- Rb4NpPu3S8 (space group R-3m): r2SCAN+rVV10 ab-plane hole mass 1.3 m₀, hole mass parallel to the c-axis 33 m₀
- HfSnF6 (space group C2/m): r2SCAN with spin–orbit coupling spin splitting of the valence band 0.00 meV, spin-splitting coefficient αVB 0.00 eV Å, conduction-band spin splitting 0.00 meV, conduction-band spin-splitting coefficient α 0.00 eV Å